First-principles data

Crystal & Space group & Functional & Result \\
\hline
MgMnHfS$_{4}$ & Imma, no. 74 & r²SCAN & bandgap pressure coefficient α$_{P}$ -52.8 meV/GPa; theoretical band gap volume deformation potential 3.77 eV; theoretical direct band gap deformation potential ∂E$_{g}$,dir/∂ln V 3.77 eV; slope of ln(magnetic moment) vs. ln(volume) 0.15; bulk modulus (K) 71.3 GPa \\
SrCaS2 & P4/mmm & r²SCAN+rVV10 & cell volume per atom 25.1 Å³/atom \\
La$_{3}$AgSiSe$_{7}$ & P6$_{3}$, no. 173 & r²SCAN & incompressibility 56 GPa \\
Ag$_{4}$Au$_{4}$Sn & I4/mmm, no. 139 & r²SCAN & density of states at the Fermi level with spin-orbit coupling 0.29 per eV per atom \\
La$_{2}$MgCo$_{2}$ & Cmmm, no. 65 & r²SCAN & incompressibility 44 GPa \\
Ca$_{3}$IrIn$_{3}$Ge$_{2}$ & P$\bar{6}$2m, no. 189 & r²SCAN & abs. cross section per particle volume (small sphere in water, 400–700 nm) 15 μm²/μm³; abs. cross section per particle volume (small sphere in water, 700–1350 nm) 4.9 μm²/μm³ \\
Ac$_{2}$TlIn & Fm$\bar{3}$m, no. 225 & r²SCAN & per-atom electron population of the occupied Tl(6p) states 1.9; thallium 6p band centre (filled states only, Fermi level at zero) -1.73 eV; per-atom electron population of the occupied In(5s) states 1.2; indium 5s band centre (filled states only, Fermi level at zero) -5.36 eV; per-atom electron population of the occupied In(5p) states 2.0; indium 5p band centre (filled states only, Fermi level at zero) -1.60 eV \\
K$_{3}$Co$_{2}$PaO$_{6}$ & C2/m, no. 12 & r²SCAN+U & effective mass of electrons along the crystallographic a axis 3.6 m₀; electron effective mass along b 4.0 m₀ \\